When the Cu_Ir defect in cubic Ca₆IrSr₂ in Fm3̄m (site fraction 1/4) is calculated with PET-MAD-S 1.6 (machine-learned potential), the substitution energy is 1.53 eV.
We ran r2SCAN on a neutral Ir vacancy (site 2 of 2) in Ir3B2 in Fdd2 (30-atom cell, B-rich) and found that its formation energy is 1.67 eV.
We ran LDA on trigonal Al₃Cu₃Ir₂ in P3m1 and found that its density of states within about 0.4 eV of the Fermi level is 0.369 states/eV per atom.
We ran PET-OMAD-S (machine-learned potential) on a neutral S interstitial in TaSn4S7Se3 in P3m1 (45-atom cell, from the pure elements) (remark: doubtful: it includes the strain energy of another functional's geometry) and found that its formation energy is 1.27 eV.